Simulation summary

Formula & Functional & Remark & log₁₀ of the second-order rate constant (cm³ molecule⁻¹ s⁻¹) in the infinite-pressure limit at 100 °C & log₁₀ of the second-order rate constant (cm³ molecule⁻¹ s⁻¹) in the infinite-pressure limit at 200 °C & log₁₀ of the second-order rate constant (cm³ molecule⁻¹ s⁻¹) in the infinite-pressure limit at 300 °C & log₁₀ of the second-order rate constant (cm³ molecule⁻¹ s⁻¹) in the infinite-pressure limit at 400 °C \\
\hline
the gas-phase oxidative addition Mo(CO)5 + HI → MoHI(CO)5 & transition-state theory with Eckart tunneling on PBE0-D3(BJ)//ωB97X-D3(BJ) & the same calculation in ωB97M-V missed its lab check on rates; in ωB97M-V at 300 °C it's limited by collisions, so only an upper bound; part of the path wasn't followed, so the barrier may be higher; one step's saddle wasn't found in DFT; overstated, as the saddle lies below the reactants; may be far slower at low pressure & -9.6 & -9.6 & -9.5 & -9.5 \\